Simulation summary

According to r²SCAN + harmonic transition-state theory, diffusion of interstitial F in Re (rhenium) in P63/mmc (in the (001) plane, where transport is slowest) (remark: not checked against measurements; most of the impurity would be trapped at vacancies, so a measured diffusivity would be lower; reaching this path from the most stable site may cost more) has a base-10 logarithm of the diffusivity D (m²/s) at 100 °C of -27.0, a base-10 logarithm of the diffusivity D (m²/s) at 400 °C of -17.8, a base-10 logarithm of the diffusivity D (m²/s) at 800 °C of -13.5, an effective activation energy of diffusivity, −kB d(ln D)/d(1/T), at 400 °C of 1.54 eV and a common logarithm of the diffusion frequency factor D₀ in m²/s at 400 °C of -6.2.
According to r²SCAN+rVV10, HfCp(NMe2)3 adsorbed on bare GaN(10-10) (coverage 0.55 × 10¹⁴ cm⁻², molecular state) (remark: partly dissociated, with a bond stretched by over 18%; at best metastable, as a reacted form is lower in r2SCAN+rVV10) has an E_def,surf of 0.94 eV, an E_def(adsorbate) of 4.02 eV, an interaction energy between the deformed adsorbate and the deformed surface of -8.61 eV and a dispersion component of the adsorption energy from the nonlocal correlation functional of -1.08 eV.
At the r2SCAN level, interstitially incorporated B in amorphous TaB2 (seeded in the largest open-volume sites and relaxed, site-averaged) (remark: not checked against measurements; a learned potential made the glass) shows a solution energy referenced to bulk B of 0.45 eV.
According to HSE06 ΔSCF on r²SCAN geometries, Lu on Hf's site next to S on O's site in monoclinic HfO2 in P21/c (charge +3, on the O site with 3 Hf at 2.04 to 2.14 Å, atom: S with 2 O at 1.58 to 1.61 Å, 3 Hf at 2.44 to 3.08 Å and 1 Lu at 2.79 Å, part of the defect) (remark: such values missed their lab check, which had only other elements) has a S 2p BE shift referenced to the sulfur-on-oxygen defect with charge 0 of 6.34 eV.
According to harmonic transition-state theory on r²SCAN+rVV10//rev-vdW-DF2, the reaction Hf(NH3)CpCl3* → HfCpCl3* + NH3* on Hf/N-terminated HfN(100) (remark: the same calculation in rev-vdW-DF2 missed its lab check on barriers; the barrier may be far too high, as the path may not begin at the reactant's lowest pose) has a log10 of the reverse rate coefficient in s⁻¹ per surface site at 300 °C, for unit coverages of the reacting species of 3.0.
At the HSE06 ΔSCF level, a Hf atom (bonded to 6 O at 2.00 to 2.25 Å; 2.6 Å from the defect's centre; 0.1 Å into the amorphous HfO2 from the interface) at an O vacancy (charge +2; 2.0 Å into the amorphous HfO2 from the interface) in a stack of amorphous InGa3Zn2O8 with an amorphous HfO2 overlayer (remark: atoms' shifts narrowly missed their lab check; one small model of the interface; the frozen core made Hf's shifts 21% too large in test molecules) shows a ΔEB(Hf 4f) referenced to the average line position inside the a-HfO2 layer without the defect of 0.61 eV.
At the LAK on r²SCAN geometries level, an O atom (bonded to 4 Zn; 2.61 Å from the defect) at an O vacancy holding two H (charge +2; as one H on metal and a hydroxyl; the missing O was bonded to 4 Zn; nearest metals Zn at 1.8 Å, Zn at 1.9 Å, Zn at 2.1 Å, Zn at 2.4 Å and Zn at 3.4 Å) in amorphous GaZnO_x (Ga/Zn = 1/2) (remark: such values missed their lab check; a learned potential made the glass) shows a ¹⁷O QCC (C_Q) of -2.97 MHz.
At the rev-vdW-DF2//r²SCAN+rVV10 level, the reaction Si-O-H* + LaCp3 → Si-O-La(C5H5)2* + CpH (next cycle's ligand exchange; following O-H* + SiCl4 → O-SiCl3* + HCl and then O-SiCl3* + H2O → O-SiCl2(OH)* + HCl and then O-SiCl2(OH)* + H2O → O-SiCl(OH)2* + HCl and then O-SiCl(OH)2* + H2O → O-Si(OH)3* + HCl; the grafted Si is bonded to one O of the surface) on (101) surface of α-cristobalite SiO2 with 4.9 Q³ silanols per nm² (periodic cell with a 1.63 nm² cross section) (remark: not checked against measurements) shows an adsorption energy E_ads of the reactant (negative = exothermic) of -1.29 eV, a reaction energy with reactants and products at infinite separation of -0.37 eV, an energy of reaction ΔEr at the most favourable site studied (reactants and products both separated) of -0.86 eV, a reaction energy ΔE from non-interacting reactants to adsorbed products, desorption not included of -1.10 eV and an E_des of the gas-phase product of 0.72 eV.